Computed values

Hf₈Pd₄As₃P in Cm was studied in PBEsol, where its formation enthalpy equals -0.86 eV atom⁻¹.